Computed values

Task: estimate the DFT (r2SCAN) result for an O vacancy with added H and Cl near the interface of SiO2 on Si(001) (model 2) (at a depth of 0.8 Å in the Si from interface 1) (remark: one site in one model; shallow levels aren't counted).
Answer: Fermi-level-independent charge state within the band gap of Si 0.00 e

Task: estimate the HISS result for a Si vacancy with added 2 H near the interface of Si4O5N2 on Si(001) (1.0 Å into the Si from interface 1) (remark: one site in one model; shallow levels aren't counted; includes a wider rearrangement of the stack).
Answer: Fermi-level-independent charge state within the band gap of Si 0.00 e

Task: estimate the DFT (r2SCAN) result for interstitial O near the interfaces of the Hf0.5Zr0.5O2/SiO2 stack on Si(001) (0.7 Å into the amorphous SiO2 from interface 2, the first interface of SiO2 with Hf0.5Zr0.5O2, bonded to 1 Hf + 2 Zr at charge 0, bonded to 1 Hf + 2 Si at charge -2) (remark: one site in one model; shallow levels aren't counted; its depth differs with its charge).
Answer: Fermi-level-independent charge state within the band gap of Si -2 e

Q: What does hybrid DFT (HSE06) give for interstitial Si near the interface of HfO2/SiO2 on Si(001) (2.5 Å into the amorphous HfO2 from interface 2, the first interface of SiO2 with HfO2, bonded to 1 Hf + 3 O at charge +2, bonded to 1 Hf + 3 O at charge 0) (remark: one site in one model; shallow levels aren't counted; includes a wider rearrangement of the stack)?
A: The Fermi-level-independent charge state within the band gap of Si is 2 e.

Q: What does hybrid DFT (HSE06) give for C on Si's site near the interface of HfO2 on Si(001) (3.2 Å into the Si from interface 1, the upper (001) face of Si against HfO2) (remark: one site in one model; shallow levels aren't counted)?
A: The Fermi-level-independent charge state within the band gap of Si is 0.00 e.